| crystal | symmetry | functional | lowest zone-center optical phonon frequency (negative if imaginary) [1/cm] |
|---|---|---|---|
| Sr2HfS4 | Pbam | DFT-PBEsol | 20.91 |
| TiNbCN | P4mm, no. 99 | MACE-MPA-0 (machine-learned potential) | 107.9 |